Calculated properties

pristine (0001) facet of Co, ordered monolayer of the carboxylic acid C7H5F9O2 (R-COOH → RCOO* + ½ H2, R = 1H,1H,2H,2H-perfluorohexyl), 3.81 × 10¹⁴ molecules/cm², 2 per cell by r²SCAN+rVV10 on rev-vdW-DF2 geometries (remark: not checked against measurements; uncertain by about 0.2 μB) -> spin moment change Δms of the FM slab on coating 0.4 μB per molecule